Computed values

At the DFT (r2SCAN) level, Ti2Ga3 (P4/m) shows an interband contribution to ε$_{2}$ at 0.5 eV of 54, an interband contribution to ε$_{2}$ at 0.75 eV of 34, an interband contribution to ε$_{2}$ at 1 eV of 28, an interband contribution to ε$_{2}$ at 1.25 eV of 28, an interband contribution to ε$_{2}$ at 1.5 eV of 24 and an interband contribution to ε$_{2}$ at 2 eV of 20.
According to DFT (r2SCAN), La$_{4}$Rh$_{2}$Pd intermetallic (I-42d) has an interband contribution to ε$_{2}$ at 0.5 eV of 76, an interband contribution to ε$_{2}$ at 0.75 eV of 55, an interband contribution to ε$_{2}$ at 1 eV of 42, an interband contribution to ε$_{2}$ at 1.25 eV of 30, an interband contribution to ε$_{2}$ at 1.5 eV of 24 and an interband contribution to ε$_{2}$ at 2 eV of 19.
According to DFT (r2SCAN), barium rhodium copper antimonide (BaRhCuSb$_{2}$) (P4/nmm) has an interband contribution to ε$_{2}$ at 0.5 eV of 62, an interband contribution to ε$_{2}$ at 0.75 eV of 33, an interband contribution to ε$_{2}$ at 1 eV of 24, an interband contribution to ε$_{2}$ at 1.25 eV of 18, an interband contribution to ε$_{2}$ at 1.5 eV of 15 and an interband contribution to ε$_{2}$ at 2 eV of 10.
At the DFT (r2SCAN) level, La$_{4}$Co$_{2}$Ni intermetallic (I-42d) shows an interband contribution to ε$_{2}$ at 0.5 eV of 81, an interband contribution to ε$_{2}$ at 0.75 eV of 59, an interband contribution to ε$_{2}$ at 1 eV of 41, an interband contribution to ε$_{2}$ at 1.25 eV of 44, an interband contribution to ε$_{2}$ at 1.5 eV of 44 and an interband contribution to ε$_{2}$ at 2 eV of 27.
According to DFT (r2SCAN), Sc4Ga5Si2 (P2/m) has an interband contribution to ε$_{2}$ at 0.5 eV of 71, an interband contribution to ε$_{2}$ at 0.75 eV of 45, an interband contribution to ε$_{2}$ at 1 eV of 37, an interband contribution to ε$_{2}$ at 1.25 eV of 26, an interband contribution to ε$_{2}$ at 1.5 eV of 22 and an interband contribution to ε$_{2}$ at 2 eV of 21.
At the DFT (r2SCAN) level, titanium gold carbide (Ti$_{6}$AuC$_{4}$) (Cmcm) shows an interband contribution to ε$_{2}$ at 3 eV of 15 and an interband contribution to ε$_{2}$ at 5 eV of 9.4.
At the DFT (r2SCAN) level, WMnPd$_{6}$ intermetallic (P4/mmm) shows an interband contribution to ε$_{2}$ at 0.5 eV of 47, an interband contribution to ε$_{2}$ at 0.75 eV of 43, an interband contribution to ε$_{2}$ at 1 eV of 48, an interband contribution to ε$_{2}$ at 1.25 eV of 51, an interband contribution to ε$_{2}$ at 1.5 eV of 48 and an interband contribution to ε$_{2}$ at 2 eV of 39.
According to DFT (r2SCAN), BaMg$_{2}$In$_{2}$ intermetallic (P4/mmm) has an interband contribution to ε$_{2}$ at 3 eV of 10 and an interband contribution to ε$_{2}$ at 5 eV of 3.1.
According to DFT (r2SCAN), silver nickel selenide (AgNi$_{2}$Se$_{3}$) (P-3m1) has an interband contribution to ε$_{2}$ at 3 eV of 8.9 and an interband contribution to ε$_{2}$ at 5 eV of 5.6.
According to DFT (r2SCAN), tantalum palladium phosphide (TaPd$_{5}$P) (P4/mmm) has an interband contribution to ε$_{2}$ at 0.5 eV of 40, an interband contribution to ε$_{2}$ at 0.75 eV of 41, an interband contribution to ε$_{2}$ at 1 eV of 27, an interband contribution to ε$_{2}$ at 1.25 eV of 24, an interband contribution to ε$_{2}$ at 1.5 eV of 29 and an interband contribution to ε$_{2}$ at 2 eV of 33.
At the DFT (r2SCAN) level, Mg$_{5}$RhAg intermetallic (P4/mmm) shows an interband contribution to ε$_{2}$ at 0.5 eV of 69, an interband contribution to ε$_{2}$ at 0.75 eV of 55, an interband contribution to ε$_{2}$ at 1 eV of 34, an interband contribution to ε$_{2}$ at 1.25 eV of 23, an interband contribution to ε$_{2}$ at 1.5 eV of 16 and an interband contribution to ε$_{2}$ at 2 eV of 10.
At the DFT (r2SCAN) level, Mg4RhPt2Au (R-3m) shows an interband contribution to ε$_{2}$ at 3 eV of 7.5 and an interband contribution to ε$_{2}$ at 5 eV of 3.9.
According to DFT (r2SCAN), NiAs-type TiSe (P6$_{3}$/mmc) has an interband contribution to ε$_{2}$ at 3 eV of 6.6 and an interband contribution to ε$_{2}$ at 5 eV of 6.3.
According to DFT (r2SCAN), Y2IrAuAl4 (Amm2) has an interband contribution to ε$_{2}$ at 3 eV of 12 and an interband contribution to ε$_{2}$ at 5 eV of 9.2.
At the DFT (r2SCAN) level, LaPt2Al2 (I4/mmm) shows an interband contribution to ε$_{2}$ at 0.5 eV of 66, an interband contribution to ε$_{2}$ at 0.75 eV of 36, an interband contribution to ε$_{2}$ at 1 eV of 24, an interband contribution to ε$_{2}$ at 1.25 eV of 22, an interband contribution to ε$_{2}$ at 1.5 eV of 24 and an interband contribution to ε$_{2}$ at 2 eV of 9.5.
According to DFT (r2SCAN), Ca2NiPdN (P4/mmm) has an interband contribution to ε$_{2}$ at 3 eV of 7.4 and an interband contribution to ε$_{2}$ at 5 eV of 3.0.